Relaxed structures from a DFT study of Sc on Al's site in Al4Sb3As (P-43m)

They can include metastable forms and reference structures, such as a clean host or a free molecule. Learned potentials proposed many of the starting structures, and made any amorphous part.

A periodic cell (Al23As6Sb18Sc, charge -4), relaxed in HSE06:
48
Lattice="-6.0351 -6.0351 6.0351 -6.0351 6.0351 6.0351 -6.0351 0 -12.0703" pbc="T T T"
Sb -9.033 0.03 -9.063
Al -10.561 -1.446 -7.458
Al -7.46 1.516 -7.507
Al -10.601 4.534 -7.496
As -6.019 0.027 -6.09
Sb -9.022 -3.005 -5.966
As -12.026 -0.005 -6.006
Sb -9.021 3.041 -6.005
Sc -10.873 -4.825 -4.846
Al -7.439 -1.412 -4.608
Al -10.584 1.474 -4.568
Al -4.622 1.47 -4.638
Al -13.539 4.545 -4.559
Al -13.485 -1.455 -4.541
Sb -3.074 0.02 -3.08
Sb -11.988 -2.997 -3.001
Sb -6.036 -2.984 -2.991
Sb -15.063 0.005 -2.968
Sb -9.016 0.013 -3.002
Sb -12.028 3.036 -3.013
Sb -6.028 3.01 -3.015
Al -10.551 4.62 -1.476
Al -4.536 -1.468 -1.435
Al -10.63 -1.387 -1.418
Al -13.494 1.509 -1.412
Al -7.453 1.455 -1.427
Sb -9.058 -2.989 -0.001
As -6.024 -0.05 -0.011
As -12.069 0.055 0.05
Sb -9.038 3.014 0.011
Al -4.578 1.416 1.405
Al -7.479 -1.456 1.462
Al -13.529 -1.394 1.515
Al -10.61 1.484 1.488
Al -7.472 4.575 1.485
Sb -6.012 -2.986 3.029
Sb -9.042 -0.005 3.038
Sb -15.074 0.125 3.026
Sb -6.012 2.957 2.997
Al -7.569 -4.517 4.509
Al -10.628 -1.444 4.604
Al -7.45 1.413 4.617
Al -13.491 1.461 4.638
As -6.356 5.797 5.726
Sb -9.058 -2.985 6.053
As -12.061 -0.015 6.08
Sb -9.066 2.947 6.072
Al -10.636 1.402 7.533

A periodic cell (Al23As6Sb18Sc, charge -3, net moment 1 μB), relaxed in HSE06:
48
Lattice="-6.0351 -6.0351 6.0351 -6.0351 6.0351 6.0351 -6.0351 0 -12.0703" pbc="T T T"
Al -10.567 -1.453 -7.466
Al -7.468 1.5 -7.515
As -6.022 0.028 -6.083
Sb -9.019 -2.989 -5.984
As -12.053 -0.008 -6.025
Sb -9.033 3.028 -6.015
Sc -10.872 -4.787 -4.85
Al -7.443 -1.409 -4.611
Al -10.606 1.46 -4.587
Al -4.602 1.457 -4.628
Al -13.489 -1.471 -4.542
Sb -3.059 0.013 -3.06
Sb -12 -2.989 -2.985
Sb -6.051 -3.001 -3.005
Sb -15.082 -0.007 -2.98
Sb -9.033 0.003 -3.017
Sb -12.043 3.02 -3.013
Sb -6.038 3.013 -3.027
Al -4.565 -1.474 -1.459
Al -10.568 4.627 -1.479
Al -10.627 -1.39 -1.415
Al -7.471 1.446 -1.442
Al -13.518 1.493 -1.42
Sb -9.055 -2.992 -0.002
As -12.08 0.04 0.034
As -6.029 -0.039 -0.027
Sb -9.063 3.004 0.001
Al -4.578 1.42 1.39
Al -7.481 -1.457 1.452
Al -13.545 -1.389 1.503
Al -10.625 1.461 1.48
Al -7.5 4.565 1.463
Sb -6.019 -3.001 3.026
Sb -9.051 -0.012 3.025
Sb -3.006 0.023 2.991
Sb -15.09 0.117 3.024
Sb -6.035 2.939 2.963
Al -7.531 -4.547 4.538
Al -4.58 4.482 4.533
Al -10.63 -1.455 4.595
Al -13.5 1.444 4.63
Al -7.468 1.428 4.602
As -6.316 5.752 5.747
Sb -9.048 -3 6.038
As -12.075 -0.026 6.07
Sb -9.091 2.945 6.052
Al -10.645 1.403 7.521
Al -7.526 4.509 7.501

A periodic cell (Al23As6Sb18Sc, charge +1, net moment 1 μB), relaxed in HSE06:
48
Lattice="-6.0351 -6.0351 6.0351 -6.0351 6.0351 6.0351 -6.0351 0 -12.0703" pbc="T T T"
Sb -9.052 0.034 -9.032
Al -10.613 -1.429 -7.465
Al -7.452 1.488 -7.492
As -12.067 0.034 -6.021
As -6.058 0.047 -6
Sb -9.056 3.122 -6.035
Sb -9.126 -2.954 -5.901
Al -13.454 -1.464 -4.559
Al -10.609 1.488 -4.591
Al -4.599 1.486 -4.572
Al -7.484 -1.408 -4.549
Sb -12.038 3.101 -3.062
Sb -11.961 -3.029 -3.012
Sb -6.067 -2.989 -2.983
Sb -9.08 0.034 -2.997
Sb -3.058 0.025 -2.997
Sb -15.088 -0.007 -2.922
Sb -6.026 3.004 -2.929
Al -13.496 1.651 -1.455
Al -10.654 -1.397 -1.401
Al -4.606 -1.444 -1.427
Al -7.529 1.459 -1.4
Al -10.643 4.639 -1.419
Sb -9.071 -2.966 0.041
As -6.055 0.003 0.01
As -12.185 0.056 0.048
Sb -9.116 3.032 0.017
Sc -15.599 0.329 0.31
Al -1.492 -1.433 1.432
Al -4.572 1.432 1.42
Al -7.554 4.618 1.448
Al -7.488 -1.426 1.487
Al -10.672 1.48 1.493
Al -13.511 -1.426 1.641
Sb -6.149 2.917 2.915
Sb -6.03 -2.992 3.047
Sb -9.093 0.009 3.033
Sb -15.2 0.18 3.087
Al -4.774 4.459 4.458
Al -7.499 -4.567 4.567
Al -10.626 -1.42 4.64
Al -7.539 1.442 4.622
Al -13.519 1.495 4.645
As -6.1 5.991 5.968
Sb -9.034 -2.994 6.062
As -12.089 0.016 6.083
Sb -9.093 3.011 6.068
Al -10.637 1.447 7.535

A periodic cell (Al23As6Sb18Sc), relaxed in DD-RSH-CAM:
48
Lattice="-6.0351 -6.0351 6.0351 -6.0351 6.0351 6.0351 -6.0351 0 -12.0703" pbc="T T T"
Al -10.604 -1.429 -7.487
Al -7.487 1.479 -7.492
As -6.022 0.033 -6.055
Sb -8.982 -2.929 -6.036
As -12.064 0.007 -6.032
Sb -9.056 3.027 -6.027
Sc -10.689 -4.682 -4.668
Al -13.514 -1.431 -4.568
Al -7.439 -1.393 -4.572
Al -10.615 1.454 -4.583
Al -4.583 1.465 -4.607
Sb -3.049 -0.008 -3.057
Sb -6.03 -3.007 -3.011
Sb -12.054 -2.933 -2.952
Sb -15.087 0.009 -2.992
Sb -9.042 0.02 -3.011
Sb -12.064 3.027 -3.028
Al -4.582 -1.451 -1.453
Al -10.594 -1.395 -1.4
Al -13.503 1.474 -1.442
Al -7.479 1.464 -1.449
Al -10.615 4.582 -1.44
Sb -9.032 -2.999 0.015
As -12.069 0.028 0.031
As -6.033 -0.005 -0.014
Sb -9.059 3.009 0.01
Al -4.577 1.431 1.418
Al -7.491 4.577 1.447
Al -13.505 -1.45 1.465
Al -7.468 -1.439 1.465
Al -10.613 1.457 1.477
Sb -12.05 -3.019 3.022
Sb -6.027 -3.014 3.032
Sb -9.046 0.001 3.029
Sb -3.007 0.013 3.001
Sb -6.043 2.971 2.972
Sb -15.009 -0.015 3.104
Al -7.535 -4.597 4.53
Al -4.599 4.523 4.528
Al -10.605 -1.452 4.595
Al -7.481 1.447 4.591
Al -13.475 1.466 4.633
As -6.188 5.877 5.879
Sb -9.035 -3.016 6.041
Sb -9.096 2.974 6.03
As -12.057 -0.015 6.06
Al -10.631 1.429 7.511
Al -7.543 4.526 7.47

A periodic cell (Al23As6Sb18Sc, charge -1, net moment 1 μB), relaxed in DD-RSH-CAM with forces of up to 0.10 eV/Å left:
48
Lattice="-6.0351 -6.0351 6.0351 -6.0351 6.0351 6.0351 -6.0351 0 -12.0703" pbc="T T T"
Sb -9.035 0.024 -9.067
Al -10.595 -1.43 -7.484
Al -7.468 1.499 -7.497
As -6.02 0.032 -6.053
Sb -8.977 -2.923 -6.038
As -12.064 0.002 -6.023
Sb -9.043 3.033 -6.027
Sc -10.725 -4.714 -4.755
Al -7.44 -1.39 -4.573
Al -10.61 1.463 -4.588
Al -4.582 1.464 -4.611
Al -13.496 -1.453 -4.542
Sb -3.043 0.002 -3.054
Sb -12.011 -2.963 -2.97
Sb -6.04 -3.001 -3.002
Sb -15.082 0.007 -2.981
Sb -9.046 0.019 -3.006
Sb -12.057 3.03 -3.025
Al -4.576 -1.453 -1.456
Al -10.598 4.604 -1.45
Al -10.613 -1.394 -1.398
Al -13.503 1.487 -1.433
Al -7.474 1.457 -1.448
Sb -9.035 -2.992 0.011
As -12.07 0.039 0.039
As -6.026 -0.013 -0.016
Sb -9.058 3.013 0.004
Al -4.57 1.43 1.411
Al -13.524 -1.419 1.489
Al -7.472 -1.441 1.463
Al -10.619 1.466 1.481
Al -7.489 4.574 1.455
Sb -12.054 -3.014 3.018
Sb -6.027 -3.01 3.035
Sb -9.048 0.002 3.027
Sb -6.04 2.955 2.971
Sb -15.036 0.048 3.09
Al -7.53 -4.582 4.548
Al -4.595 4.506 4.528
Al -10.608 -1.448 4.599
Al -7.474 1.439 4.598
Al -13.476 1.454 4.645
As -6.234 5.825 5.842
Sb -9.034 -3.007 6.042
Sb -9.103 2.956 6.032
As -12.052 -0.022 6.075
Al -10.632 1.419 7.527
Al -7.555 4.511 7.476

A periodic cell (Al23As6Sb18Sc, charge +2), relaxed in DD-RSH-CAM:
48
Lattice="-6.0351 -6.0351 6.0351 -6.0351 6.0351 6.0351 -6.0351 0 -12.0703" pbc="T T T"
Sb -8.99 -0.002 -9.021
Al -7.417 1.501 -7.502
Sb -8.828 -2.878 -6.053
Sb -8.963 3.133 -6.078
As -11.977 0.003 -6.038
As -6.03 0.094 -5.998
Sc -10.402 -4.928 -4.892
Al -10.531 1.486 -4.673
Al -13.444 -1.429 -4.62
Al -4.573 1.481 -4.591
Al -7.375 -1.319 -4.546
Sb -12.016 -3.162 -3.225
Sb -3.055 -0.01 -3.071
Sb -11.938 3.083 -3.13
Sb -8.994 0.1 -3.028
Sb -6.116 -2.986 -2.92
Al -10.179 -1.924 -1.932
Al -13.687 1.639 -1.88
Al -4.548 -1.439 -1.428
Al -7.399 1.433 -1.393
Al -10.743 4.51 -1.249
As -5.958 0.009 0.021
Sb -9.015 2.983 0.014
Sb -8.971 -2.991 0.092
As -13.967 0.25 0.092
Al -7.387 -1.388 1.47
Al -4.523 1.432 1.47
Al -7.467 4.577 1.475
Al -13.715 -1.447 1.851
Al -10.201 1.802 1.967
Sb -6.015 -3.034 3.005
Sb -6.015 2.966 2.982
Sb -12.009 -3.021 3.066
Sb -8.962 -0.109 3.163
Sb -15.229 -0.01 3.406
Al -7.545 -4.583 4.495
Al -4.573 -1.455 4.549
Al -7.41 1.46 4.631
Al -10.605 -1.5 4.69
Al -13.492 1.404 4.706
As -6.208 5.902 5.812
Sb -9.043 3 6.027
Sb -8.986 -3.043 6.07
As -12.066 -0.041 6.056
Al -10.673 1.469 7.389
Al -7.497 4.583 7.443
Sb -9.147 -0.029 8.859
Al -10.629 -1.459 10.534

A periodic cell (Al23As6Sb18Sc, charge -2, net moment 2 μB), relaxed in DD-RSH-CAM:
48
Lattice="-6.0351 -6.0351 6.0351 -6.0351 6.0351 6.0351 -6.0351 0 -12.0703" pbc="T T T"
Sb -9.032 0.033 -9.07
Al -10.567 -1.43 -7.467
Al -7.465 1.505 -7.501
As -6.016 0.04 -6.073
Sb -9.002 -2.962 -5.992
As -12.048 -0.001 -6.02
Sb -9.039 3.033 -6.009
Sc -10.808 -4.749 -4.784
Al -7.433 -1.398 -4.596
Al -10.6 1.458 -4.575
Al -4.595 1.472 -4.623
Al -13.493 -1.436 -4.539
Sb -3.06 0.003 -3.068
Sb -12.014 -2.962 -2.974
Sb -6.039 -2.999 -3.004
Sb -15.079 0.018 -2.976
Sb -9.027 0.011 -3.005
Sb -12.043 3.029 -3.017
Al -10.578 4.614 -1.465
Al -4.564 -1.467 -1.447
Al -10.615 -1.39 -1.403
Al -13.504 1.499 -1.415
Al -7.465 1.46 -1.437
Sb -9.038 -2.992 0.006
As -12.073 0.044 0.042
As -6.026 -0.027 -0.015
Sb -9.056 3.008 0.005
Al -4.575 1.426 1.403
Al -7.468 -1.45 1.465
Al -13.524 -1.413 1.498
Al -10.616 1.47 1.482
Al -7.486 4.563 1.462
Sb -12.056 -3.02 3.021
Sb -6.015 -2.998 3.04
Sb -9.046 -0.006 3.032
Sb -6.027 2.957 2.98
Sb -15.053 0.077 3.054
Al -7.544 -4.565 4.526
Al -4.577 4.518 4.544
Al -10.613 -1.455 4.606
Al -7.466 1.429 4.605
Al -13.484 1.459 4.635
As -6.278 5.808 5.793
Sb -9.033 -2.998 6.052
As -12.064 -0.024 6.071
Sb -9.087 2.957 6.052
Al -10.644 1.415 7.52
Al -7.527 4.528 7.496

A periodic cell (Al23As6Sb18Sc, charge -4), relaxed in DD-RSH-CAM:
48
Lattice="-6.0351 -6.0351 6.0351 -6.0351 6.0351 6.0351 -6.0351 0 -12.0703" pbc="T T T"
Sb -9.033 0.031 -9.065
Al -10.562 -1.443 -7.458
Al -7.464 1.514 -7.505
Al -10.602 4.532 -7.497
As -6.022 0.027 -6.092
Sb -9.02 -3.004 -5.969
As -12.027 -0.005 -6.007
Sb -9.022 3.042 -6.002
Sc -10.863 -4.817 -4.839
Al -7.439 -1.408 -4.606
Al -10.585 1.471 -4.569
Al -4.624 1.468 -4.64
Al -13.541 4.542 -4.56
Al -13.485 -1.452 -4.541
Sb -3.076 0.018 -3.081
Sb -11.988 -2.997 -2.999
Sb -6.037 -2.985 -2.994
Sb -15.066 0.006 -2.969
Sb -9.016 0.014 -3.001
Sb -12.025 3.038 -3.014
Sb -6.027 3.01 -3.015
Al -10.552 4.621 -1.473
Al -4.539 -1.469 -1.435
Al -10.629 -1.384 -1.417
Al -13.493 1.507 -1.416
Al -7.45 1.454 -1.426
Sb -9.06 -2.989 0
As -6.025 -0.051 -0.011
As -12.07 0.056 0.048
Sb -9.038 3.013 0.011
Al -4.58 1.416 1.402
Al -7.478 -1.459 1.462
Al -13.525 -1.393 1.514
Al -10.61 1.482 1.488
Al -7.473 4.574 1.483
Sb -6.011 -2.989 3.032
Sb -9.041 -0.007 3.038
Sb -15.071 0.124 3.029
Sb -6.013 2.957 2.996
Al -7.572 -4.52 4.507
Al -10.627 -1.446 4.605
Al -7.45 1.415 4.617
Al -13.488 1.464 4.641
As -6.35 5.801 5.731
Sb -9.055 -2.986 6.055
As -12.062 -0.018 6.078
Sb -9.069 2.946 6.07
Al -10.639 1.403 7.53

A periodic cell (Al23As6Sb18Sc, charge -3, net moment 1 μB), relaxed in DD-RSH-CAM:
48
Lattice="-6.0351 -6.0351 6.0351 -6.0351 6.0351 6.0351 -6.0351 0 -12.0703" pbc="T T T"
Al -10.574 -1.452 -7.47
Al -7.469 1.499 -7.51
As -6.023 0.026 -6.08
Sb -9.01 -2.982 -5.992
As -12.052 -0.01 -6.022
Sb -9.035 3.029 -6.015
Sc -10.854 -4.773 -4.848
Al -7.442 -1.404 -4.602
Al -10.607 1.459 -4.588
Al -4.606 1.457 -4.626
Al -13.492 -1.472 -4.546
Sb -3.058 0.013 -3.061
Sb -11.999 -2.994 -2.991
Sb -6.049 -3 -3.006
Sb -15.084 -0.007 -2.982
Sb -9.035 0.006 -3.012
Sb -12.043 3.024 -3.017
Sb -6.038 3.015 -3.027
Al -4.565 -1.471 -1.458
Al -10.573 4.627 -1.478
Al -10.629 -1.391 -1.415
Al -7.466 1.446 -1.442
Al -13.514 1.49 -1.428
Sb -9.059 -2.992 0.001
As -12.082 0.041 0.032
As -6.03 -0.041 -0.025
Sb -9.061 3.007 -0.004
Al -4.579 1.416 1.391
Al -7.48 -1.458 1.453
Al -13.542 -1.392 1.498
Al -10.626 1.463 1.476
Al -7.498 4.564 1.462
Sb -6.021 -3.006 3.027
Sb -9.052 -0.011 3.023
Sb -3.002 0.022 2.994
Sb -15.084 0.119 3.025
Sb -6.036 2.939 2.965
Al -7.532 -4.549 4.541
Al -4.581 4.485 4.535
Al -10.629 -1.455 4.595
Al -7.467 1.423 4.602
Al -13.496 1.451 4.638
As -6.309 5.759 5.766
Sb -9.05 -3.004 6.038
Sb -9.098 2.937 6.045
As -12.075 -0.03 6.068
Al -10.651 1.4 7.518
Al -7.539 4.499 7.497

A periodic cell (Al23As6Sb18Sc, charge +1, net moment 1 μB), relaxed in DD-RSH-CAM:
48
Lattice="-6.0351 -6.0351 6.0351 -6.0351 6.0351 6.0351 -6.0351 0 -12.0703" pbc="T T T"
Sb -9.051 0.037 -9.028
Al -10.613 -1.428 -7.463
Al -7.445 1.497 -7.497
As -12.069 0.032 -6.019
As -6.061 0.05 -6.001
Sb -9.056 3.124 -6.035
Sb -9.132 -2.953 -5.893
Al -13.445 -1.47 -4.551
Al -10.609 1.487 -4.593
Al -4.6 1.486 -4.574
Al -7.484 -1.406 -4.55
Sb -12.036 3.101 -3.064
Sb -11.937 -3.05 -3.03
Sb -6.068 -2.989 -2.983
Sb -9.083 0.031 -2.996
Sb -3.059 0.027 -2.996
Sb -15.086 -0.008 -2.919
Sb -6.024 3.003 -2.929
Al -13.497 1.656 -1.452
Al -10.665 -1.402 -1.406
Al -4.607 -1.444 -1.426
Al -7.53 1.457 -1.4
Al -10.646 4.64 -1.417
Sb -9.074 -2.963 0.038
As -6.055 0.003 0.009
As -12.188 0.057 0.047
Sb -9.116 3.031 0.017
Sc -15.595 0.323 0.305
Al -1.492 -1.43 1.433
Al -4.57 1.43 1.418
Al -7.554 4.619 1.448
Al -7.487 -1.427 1.486
Al -10.674 1.479 1.492
Al -13.512 -1.423 1.644
Sb -6.152 2.912 2.911
Sb -6.03 -2.991 3.048
Sb -9.092 0.009 3.032
Sb -15.207 0.188 3.091
Al -4.779 4.458 4.457
Al -7.499 -4.566 4.569
Al -10.625 -1.419 4.641
Al -7.538 1.441 4.624
Al -13.519 1.496 4.647
As -6.101 5.993 5.971
Sb -9.032 -2.99 6.065
As -12.089 0.016 6.083
Sb -9.093 3.01 6.07
Al -10.638 1.445 7.536
